Computed values

r2SCAN gives BaAu11Ga [C2/m] a CIE L* of 83, a CIE a* of 3, a colour coordinate b* of 13 and a chroma (C*_ab) of 13. r2SCAN predicts that the La-Sc-Zn compound LaSc4Zn5 [P4/mmm] has a CIE L* of 78, a CIE a* of -2, a colour coordinate b* of -1 and a chroma (C*_ab) of 2. r2SCAN predicts that the Sc-Hf-Ni compound ScHf2Ni2 [P4/mbm] has a CIE L* of 79, a CIE a* of 0.00, a colour coordinate b* of 8 and a chroma (C*_ab) of 8. r2SCAN gives PdPt5Bi [P4/mmm] a CIE L* of 86, a CIE a* of 0.00, a colour coordinate b* of 5 and a chroma (C*_ab) of 5. r2SCAN predicts that the Ba-Ag-Zn compound BaAg4Zn4 [I4/m] has a CIE L* of 89, a CIE a* of -3, a colour coordinate b* of 6 and a chroma (C*_ab) of 7. r2SCAN gives calcium protactinium zirconium nitride (Ca3Pa2ZrN6) [C2/m] a CIE L* of 52, a CIE a* of -6, a colour coordinate b* of -7 and a chroma (C*_ab) of 10. r2SCAN predicts that the Ca-Mg-Ag compound Ca2Mg5Ag5 [Pmmm] has a CIE L* of 90, a CIE a* of 2, a colour coordinate b* of 5 and a chroma (C*_ab) of 5. r2SCAN gives Ca2PtZn [P4/mmm] a CIE L* of 86, a CIE a* of -5, a colour coordinate b* of 15 and a chroma (C*_ab) of 16. r2SCAN gives Th2Zn17-type Gd2Co17 a CIE L* of 80, a CIE a* of 1, a colour coordinate b* of -3 and a chroma (C*_ab) of 4. r2SCAN predicts that Sc3CO2 [Immm] has a CIE L* of 46, a CIE a* of -15, a colour coordinate b* of -13 and a chroma (C*_ab) of 19. r2SCAN predicts that the Li-Ac-In-Pb compound Li3Ac2InPb4 [P-4m2] has a CIE L* of 79, a CIE a* of -2, a colour coordinate b* of -2 and a chroma (C*_ab) of 3. r2SCAN predicts that Sc3IrPd2Al3 [P-62m] has a CIE L* of 77, a CIE a* of 2, a colour coordinate b* of 11 and a chroma (C*_ab) of 11. r2SCAN gives L10 NiCu a CIE L* of 82, a CIE a* of 0.00, a colour coordinate b* of 3 and a chroma (C*_ab) of 3. r2SCAN gives Sc5P4Se [I4/m] a CIE L* of 68, a CIE a* of -2, a colour coordinate b* of 0.00 and a chroma (C*_ab) of 2. r2SCAN predicts that the Sc-Ni-Ir compound ScNi4Ir [F-43m] has a CIE L* of 81, a CIE a* of 2, a colour coordinate b* of -2 and a chroma (C*_ab) of 3. r2SCAN gives the Sc-Ru-Rh compound Sc4RuRh2 [R-3m] a CIE L* of 72, a CIE a* of 8, a colour coordinate b* of 2 and a chroma (C*_ab) of 9. r2SCAN gives the Mg-Cu-Au compound Mg3CuAu12 [P4/mmm] a CIE L* of 82, a CIE a* of 12, a colour coordinate b* of 10 and a chroma (C*_ab) of 15. r2SCAN predicts that lanthanum palladium phosphide (La2Pd5P2) [P4/mmm] has a CIE L* of 78, a CIE a* of -2, a colour coordinate b* of 5 and a chroma (C*_ab) of 6. r2SCAN+rVV10 predicts that yttrium scandium antimonide (YScSb2) [P4/mmm] has a CIE L* of 71, a CIE a* of 0.00, a colour coordinate b* of 1 and a chroma (C*_ab) of 1. r2SCAN+rVV10 predicts that Ba2PdP2 [C2/m] has a CIE L* of 62, a CIE a* of 4, a colour coordinate b* of -3 and a chroma (C*_ab) of 5. r2SCAN+rVV10 gives Au3SbTe [R3m] a CIE L* of 74, a CIE a* of -1, a colour coordinate b* of 5 and a chroma (C*_ab) of 5. r2SCAN predicts that yttrium palladium aluminum silicide (Y3PdAl3Si2) [P-62m] has a CIE L* of 76, a CIE a* of 4, a colour coordinate b* of 0.00 and a chroma (C*_ab) of 4. r2SCAN+rVV10 gives strontium yttrium bismuth phosphide (Sr2Y2Bi2P) [I4/mmm] a CIE L* of 66, a CIE a* of 3, a colour coordinate b* of -6 and a chroma (C*_ab) of 7. r2SCAN gives yttrium scandium zirconium arsenide (YScZr2As4) [P2/m] a CIE L* of 67, a CIE a* of -3, a colour coordinate b* of -2 and a chroma (C*_ab) of 4.